{"formula": "zircon-type YAsO4", "sg": "I41/amd", "case": "interstitial H", "xc": "HSE06", "transition level ε(1+/1-) measured from the VBM [eV]": 4.18, "transition level ε(1+/1-) measured down from the CBM [eV]": 1.93}
{"formula": "orthorhombic La3GaO6", "sg": "Cmc21", "case": "Ga-on-La antisite, Wyckoff position 8b at (0.19, 0.39, 0.04)", "xc": "HSE06", "remark": "further charges may be stable", "transition level ε(2+/0) measured from the VBM [eV]": 1.45, "transition level ε(2+/0) measured down from the CBM [eV]": 4.03, "transition level ε(0/2-) measured from the VBM [eV]": 3.85, "transition level ε(0/2-) measured down from the CBM [eV]": 1.63}
{"formula": "Sr4Zr3TiO12", "sg": "P-1", "case": "N on O's site, site 2i at 0.24 0.73 0.53", "xc": "r2SCAN with HSE06 band edges", "transition level ε(3+/2+) measured from the VBM [eV]": 1.80, "transition level ε(3+/2+) measured down from the CBM [eV]": 2.44}
{"formula": "orthorhombic BaMgTe2O7", "sg": "Ama2", "case": "H in an interstitial position", "xc": "HSE06", "transition level ε(1+/1-) measured from the VBM [eV]": 2.73, "transition level ε(1+/1-) measured down from the CBM [eV]": 1.08}
{"formula": "Ca7NbSi4O17F", "sg": "Pc", "case": "interstitial H", "xc": "HSE06", "transition level ε(1+/1-) measured from the VBM [eV]": 4.07, "transition level ε(1+/1-) measured down from the CBM [eV]": 1.51}
{"formula": "stannite Cu2CdGeSe4", "sg": "I-42m", "case": "Cu-on-Cd antisite", "xc": "r2SCAN with HSE06 band edges", "transition level ε(0/1-) measured from the VBM [eV]": 0.05, "transition level ε(0/1-) measured down from the CBM [eV]": 0.80}
{"formula": "Ca4Nb2O9", "sg": "P21/c", "case": "W on Nb's site, site 4e at 0.33 0.51 0.16", "xc": "HSE06", "transition level ε(1+/0) measured from the VBM [eV]": 4.02, "transition level ε(1+/0) measured down from the CBM [eV]": 0.92, "transition level ε(0/1-) measured from the VBM [eV]": 4.67, "transition level ε(0/1-) measured down from the CBM [eV]": 0.28, "transition level ε(1-/2-) measured from the VBM [eV]": 4.78, "transition level ε(1-/2-) measured down from the CBM [eV]": 0.17}
{"formula": "monoclinic InAl2As3", "sg": "Cc", "case": "As-on-In antisite", "xc": "r2SCAN+rVV10 with HSE06 band edges", "transition level ε(1-/2-) measured from the VBM [eV]": 2.04, "transition level ε(1-/2-) measured down from the CBM [eV]": 0.00}